crystal	space group	method	remark	result
Sr2SbSnBi	P2_1/m	r²SCAN+D3(BJ)	doubtful: it includes the strain energy of another functional's geometry	ΔHf -0.76 eV/atom
Cu2SrMg	P6_3/mmc	HSE06 hybrid DFT	-	calculated band gap 0.00 eV